Simulation summary

GaN, N vacancy paired with Si on the Ga site, total spin moment of 1 μB in the +1 charge state and 0 μB in the 0 charge state; DD-r²SCAN (remark: the pair isn't bound at some charges; such barriers missed their lab check, and real ones can be far lower); height of the crossing point above the initial-state minimum in the configuration coordinate diagram, electron capture at q = +1: 0.05 eV; Marcus barrier for electron capture in charge state +1: 0.04 eV; classical thermal barrier for hole capture from the 1D configuration-coordinate model, starting charge state 0: 1.92 eV; Marcus barrier for hole capture in charge state 0: 1.36 eV
monoclinic HfO₂ (P2₁/c, No. 14), Se on the O site, O site, CN = 3 (Hf), d_avg = 2.08 Å, M = 0 μB (q = +4), 1 μB (q = +3), metastable at q = +4; r2SCAN meta-GGA (remark: it has rearranged away from the named sites; one charge is never the lowest (negative U); such barriers missed their lab check, and real ones can be far lower); height of the crossing point above the initial-state minimum in the configuration coordinate diagram, electron capture at q = +4: 1.36 eV; Marcus barrier for electron capture in charge state +4: 0.61 eV